Computed values

Crystal, Symmetry, Case, Method, Remark, E_surf [J m-2]
Ti10OsSb5, I422, (101) surface, r2SCAN meta-GGA, -, 1.45
BiBaNa, #189, (10-10) slab, r2SCAN meta-GGA, -, 0.56
MnTe, F-43m, (110) surface, r2SCAN meta-GGA, -, 0.40
SnCoY, #62, (101) slab, r2SCAN meta-GGA, -, 1.05
Sr2YTaO6, I4/m, (100) surface, r2SCAN meta-GGA, -, 1.24
Au2Rb6Se, #71, (121) slab, r2SCAN+rVV10, -, 0.24
ScNi4As2, P42/mnm, "(111) surface, no spin", r2SCAN meta-GGA, -, 1.64
Fe3MnTi2, #194, (21-30) slab, r2SCAN meta-GGA, -, 2.57
AlGa2AsS3, #8, (20-1) slab, r2SCAN+rVV10, -, 0.71
C14 ZrFe2, P63/mmc, (10-12) surface, r2SCAN meta-GGA, -, 2.47
hexagonal CsMgCl3, P63/mmc, (21-30) surface, r2SCAN meta-GGA, -, 0.18
MnNi2, P4/mmm, (001) surface, r2SCAN meta-GGA, -, 2.46
AlBa3F9, #62, (013) slab, r2SCAN meta-GGA, -, 0.55
Mn23Dy6, #225, (311) slab, r2SCAN meta-GGA, -, 1.70
OsSc3C4, #71, (112) slab, r2SCAN meta-GGA, -, 1.70
LaBi3S6, P21/m, (001) surface, r2SCAN+rVV10, -, 0.45
LaPt2GaSi, P4/nmm, (101) surface, r2SCAN meta-GGA, -, 1.30
monoclinic ScOF, -, (111) slab, r2SCAN meta-GGA, -, 0.95
Sr2P4O12·6H2O, #2, (001) slab, r2SCAN+rVV10, -, 0.41
layered NbLiO2, -, (0001) slab, r2SCAN+rVV10, -, 1.35
Ti4O3N, #221, (310) slab, r2SCAN meta-GGA, perhaps lowered by a distortion, 1.38
Bi2RhCa, #129, (100) slab, r2SCAN meta-GGA, -, 0.55
LuRuGe, Pnma, (201) surface, r2SCAN meta-GGA, -, 1.66
Ag2HgSnSeS3, Cm, (001) surface, r2SCAN meta-GGA, -, 0.26
Al3Zr5N, #193, (10-11) slab, r2SCAN meta-GGA, -, 1.90
CoFe2B2, #127, (211) slab, r2SCAN meta-GGA, -, 2.67
Ga2CoHf, #107, "(110) slab, nonmagnetic calculation", r2SCAN meta-GGA, -, 1.82
ThNiGe3, P2/m, "(11-1) surface, no spin", r2SCAN meta-GGA, -, 1.08
filled skutterudite Fe4SrSb12, -, (110) slab, r2SCAN meta-GGA, -, 0.77
MnCd6O8, #225, (210) slab, r2SCAN meta-GGA, -, 1.16
Na2PdS2, Cmc21, (001) surface, r2SCAN+rVV10, -, 0.41
BeMgSi2As4, #82, (103) slab, r2SCAN meta-GGA, may be polar, 0.88